nickel monosilicide (NiSi) (Pnma), randomly distributed substitutional Hf on Si sites, Si-site fraction 6%, overall site fraction 3.1/100 by r2SCAN on PBEsol geometries (remark: many defects may have changed form on relaxing) → Fermi-level DOS per atom 0.28 states/(eV atom)
nickel monoaluminide (NiAl) (Pm$\bar{3}$m), randomly distributed substitutional Ir on Ni sites, Ni-site fraction 6%, overall site fraction 2.8/100 by r2SCAN on PBEsol geometries → Fermi-level DOS per atom 0.40 states/(eV atom)
palladium monosilicide (PdSi) (Pnma), free-standing [001] NW (diameter 0.86 nm), 24 atoms per unit cell, composition Pd$_{12}$Si$_{12}$ by RPBE on rescaled r2SCAN geometries (remark: partly reconstructed from the ideal cut) → Fermi-level DOS per atom 0.380 states/(eV atom)
RhSi (Pnma), free-standing 0.46 nm thick (010) film, 3 atomic layers by RPBE on rescaled r2SCAN geometries (remark: functionals differ widely on its moments) → Fermi-level DOS per atom 0.851 states/(eV atom)
Al1 Os1 (Pm$\bar{3}$m), free-standing (110) slab, 0.64 nm thick,, thickness of 3 atomic planes by DFT-r2SCAN → Fermi-level DOS per atom 1.01 states/(eV atom)
Pt2Si (I4/mmm), free-standing 0.7 nm thick (001) film, 5 atomic layers, both faces Si-terminated by PBEsol + non-self-consistent spin-orbit coupling on rescaled r2SCAN geometries → Fermi-level DOS per atom 0.464 states/(eV atom)
tungsten (W) (Im$\bar{3}$m), randomly distributed substitutional In on W sites, 12.0 defects per 100 lattice sites by DFT-PBEsol → Fermi-level DOS per atom 0.46 states/(eV atom)
ruthenium (Ru) (P6$_{3}$/mmc), randomly distributed substitutional Pt on Ru sites, 12.0 defects per 100 lattice sites by r2SCAN on PBEsol geometries → Fermi-level DOS per atom 0.75 states/(eV atom)
rhenium (Re) (P6$_{3}$/mmc), free-standing [10$\bar{1}$0] NW (diameter 0.56 nm), 8 atoms per period by PBEsol + non-self-consistent spin-orbit coupling on rescaled r2SCAN geometries → Fermi-level DOS per atom 1.11 states/(eV atom)
Al3 Os2 (I4/mmm), free-standing (101) slab, 1.88 nm thick,, 31-layer slab, Al-terminated on both sides, outermost Al–Al interlayer spacing 0.59 Å before relaxation by DFT-r2SCAN (remark: magnetic here, unlike the bulk, perhaps spuriously; functionals differ widely on its moments) → Fermi-level DOS per atom 0.303 states/(eV atom)
Al1 Sc1 (Pm$\bar{3}$m), free-standing [110] NW (diameter 1.01 nm), 20 atoms per unit cell, composition Al$_{10}$Sc$_{10}$ by DFT-r2SCAN (remark: magnetic here, unlike the bulk, perhaps spuriously) → N(E$_{F}$) (with broadening, E$_{F}$ within the gap) 0.108 states/(eV atom)
CuAl2 (I4/mcm), randomly placed S atoms on Al sites, 2.9 per 100 lattice sites, or 4% of the Al sites by DFT-PBEsol (remark: many defects may have changed form on relaxing) → Fermi-level DOS per atom 0.32 states/(eV atom)